## zircon-type hafnium orthosilicate, vanadium-for-hafnium substitution, charge -2, spin 3/2, about C2v symmetry, nucleus: O with 1 Si at 1.59 Å and 1 Hf at 2.00 Å, 2.74 Å from the atom with the most spin, mean of 2 alike
r²SCAN on HSE06 geometries results
remark: in a test radical the isotropic part was over 25% off the all-electron value
isotropic hyperfine parameter a for ¹⁷O: -6.74 MHz
A_dip(¹⁷O) (A∥ = A_iso + 2A_dip): -0.99 MHz